Computed values

Q: What does LAK ΔSCF on r2SCAN geometries give for the O atom (of those within 4 Å) whose 1s level changes most at an O vacancy (charge 0) in amorphous InGaZnO4 (remark: not checked against measurements; a learned potential made the glass; some sites may ionize in a larger cell; some sites include a lasting rearrangement of the glass)?
A: The core-level O 1s binding-energy shift (relative to its element's mean in the defect-free film, mean over the 5 sites where it's bonded to 1 In, 1 Ga and 2 Zn) is 0.20 eV and the core-level O 1s binding-energy shift (relative to its element's mean in the defect-free film, mean over the 4 sites where it's bonded to 1 In and 3 Zn) is -0.32 eV.